Simulation summary

| Formula | Space group | Method | Bulk modulus K [GPa] |
|---|---|---|---|
| La₄Ge₃ | I4̄3d, #220 | r²SCAN | 52 |
| Al₅Cu₆Sc₂ | Pm3̄, #200 | r²SCAN | 124 |
| G-phase Co₁₆Ta₆Ge₇ | - | r²SCAN | 221 |
| Ga₃Cs | I4̄m2, #119 | r²SCAN | 36 |
| IrCuF₆ | P1̄, #2 | r²SCAN | 41 |
| AlPd₂Mg | P4/mmm, #123 | r²SCAN | 126 |
| Sn₃Rh₆LaSi | P6̄m2, #187 | r²SCAN | 167 |
| Ag2TiIn | Fm-3m | r²SCAN | 103 |
| Mo₂Y₅O₁₂ | C2/m, #12 | r²SCAN+U | 171 |
| La4ScIn5 | P4/mmm | r²SCAN | 54 |
| GaSc₂Ge | P2₁/m, #11 | r²SCAN | 91 |
| CaP₃ | C2/m, #12 | r²SCAN | 58 |
| Hf4AlC2Se | P-6m2 | r²SCAN | 154 |
| Ba2YGaS5 | P-1 | r²SCAN+rVV10 | 43 |
| Sn₂Na₅ | R3̄m, #166 | r²SCAN | 21 |
| Ir₃YSi₂ | P6/mmm, #191 | r²SCAN | 225 |